First-principles data

According to B3LYP-D4/C-PCM with no outer waters, the aqueous [Co(C₆H₁₈N₄)(H₂O)₂]²⁺ ion (octahedral, quartet, ligand bound by 4 amine N; ligand, in any protonation state: triethylenetetramine) has a r_min(Co–N_amine) of 2.155 angstrom, a longest Co–N(amine) distance of the ligand of 2.184 angstrom, a shortest bond distance between cobalt and an aqua ligand of 2.195 angstrom and a longest Co–OH2 bond length of 2.202 angstrom.